r2SCAN+rVV10 predicts that Cs2RbAgCl5 (space group No. 36) has a dNN(Ag–Cl) of 2.46 Å, a dNN(Rb–Cl) of 3.26 Å and a dNN(Cs–Cl) of 3.36 Å.

r2SCAN meta-GGA predicts that LiYPtSn (space group F-43m) has a dNN(Li–Sn) of 2.90 Å, a dNN(Li–Y) of 2.90 Å and a dNN(Y–Pt) of 2.90 Å.

r2SCAN meta-GGA predicts that HfZr6Rh2 (space group No. 12) has a dNN(Zr–Rh) of 2.81 Å and a dNN(Hf–Rh) of 2.85 Å.

r2SCAN meta-GGA gives Ag3In2Ga5 (space group C2/c) a dNN(Ag–Ga) of 2.61 Å, a nearest-neighbour spacing d(Ga–Ga) of 2.62 Å and a dNN(In–Ga) of 3.03 Å.